When an antimony-for-yttrium substitution in cubic Y2O3 (site 8a, first coordination shell 6 × O, average site–O distance 2.28 Å) is calculated with DFT-r2SCAN, the shortest Sb–O bond length, q = +2 is 2.03 angstrom and the Sb displacement from the ideal lattice site, charge state +2 is 0.00 angstrom.